Computed values

CoPd2Pt2Ni4 (Imm2, no. 44) by r2SCAN+rVV10 (remark: doubtful: it includes the strain energy of another functional's geometry) => ΔH_mix relative to CoPt4Ni4 (I4/mmm) and CoPd4Ni4 (I4/mmm) -7.005 meV per atom